crystal  system  method  static k value  experimental value
cubic AlP  +1.5% isotropic strain within the (111) plane  DFT (PBEsol)  10.7  unstrained AlP (cubic, F-43m): static permittivity 9.6